When Ge48S47Se5 glass is calculated with r2SCAN with HSE06's shift (remark: a learned potential made the glass), the refractive index at 1550 nm is 3.035.
We ran r2SCAN+rVV10 on Sb38Ge30Te21Se11 glass (remark: a learned potential made the glass) and found that its density is 5.659 g/cm³, its Young's modulus is 31.2 GPa, its mean coordination is 3.10, its mean bond length is 2.708 Å and its formation energy is 0.0531 eV/atom.
When HfO2-Ta2O5-Al2O3 glass (molar ratio 69.3:16.3:14.4) is calculated with r²SCAN (remark: a learned potential made the glass), the static dielectric constant is 16.0.
When amorphous Zr59Ta34Al7 oxide is calculated with r2SCAN with HSE06's shift (remark: a learned potential made the glass), the calculated Tauc gap is 4.92 eV and the refractive index at 633 nm is 2.114.
We ran r2SCAN+rVV10 on Zr0.64Al0.17Sr0.14La0.05O0.91N0.56 glass (remark: a learned potential made the glass) and found that its density is 5.017 g/cm³, its Young's modulus is 118 GPa, its mean coordination of the cations is 5.67, its mean bond length is 2.211 Å and its formation energy is -2.74 eV/atom.
We ran r²SCAN on amorphous Si68P16Ti16 oxide (remark: a learned potential made the glass) and found that its static dielectric constant is 4.97.
We ran r2SCAN with HSE06's shift on La2O3-HfO2-Sc2O3 glass (molar ratio 56.1:37.4:6.5) (remark: a learned potential made the glass) and found that its calculated Tauc gap is 5.19 eV and its refractive index at 633 nm is 2.071.
We ran r²SCAN on SiO2-BaO-Al2O3 glass (molar ratio 68.7:28.7:2.6) (remark: a learned potential made the glass) and found that its static dielectric constant is 7.72.
We ran a learned potential on SiO2-Al2O3-La2O3 glass (molar ratio 71:18.1:11) and found that its density is 3.122 g/cm³, its number density is 69.59 atoms/nm³ and its mean coordination of the cations is 4.552.
When Ta2O5-ZrO2-Y2O3-Sc2O3 glass (molar ratio 28.1:43.8:15.6:12.5) is calculated with r²SCAN (remark: a learned potential made the glass), the static dielectric constant is 21.0.
When amorphous Si89B11 oxide is calculated with r2SCAN+rVV10 (remark: a learned potential made the glass), the density is 2.156 g/cm³, the Young's modulus is 57.4 GPa, the mean coordination of the cations is 3.90, the mean bond length is 1.600 Å and the formation energy is -2.91 eV/atom.
When Ta2O5-HfO2-Y2O3 glass (molar ratio 51.7:33.3:15) is calculated with r2SCAN+rVV10 (remark: a learned potential made the glass), the density is 7.763 g/cm³, the Young's modulus is 105 GPa, the mean coordination of the cations is 6.07, the mean bond length is 2.069 Å and the formation energy is -3.30 eV/atom.
We ran r2SCAN with HSE06's shift on Al2O3-B2O3-SiO2 glass (molar ratio 36.2:36.2:27.6) (remark: a learned potential made the glass) and found that its calculated Tauc gap is 6.78 eV and its refractive index at 633 nm is 1.532.
We ran r2SCAN with HSE06's shift on amorphous Sb34Ge25Se34Te7 (remark: a learned potential made the glass; this method failed a lab check: Tauc gap, between like materials) and found that its calculated Tauc gap is 0.608 eV.
When Zr0.3Si0.25Hf0.23Y0.22O1.24N0.43 glass is calculated with r2SCAN+rVV10 (remark: a learned potential made the glass), the density is 5.758 g/cm³, the Young's modulus is 121 GPa, the mean coordination of the cations is 5.64, the mean bond length is 2.103 Å and the formation energy is -3.00 eV/atom.
We ran r2SCAN with HSE06's shift on amorphous In57Ga33Al10 oxide (remark: a learned potential made the glass) and found that its refractive index at 633 nm is 2.011.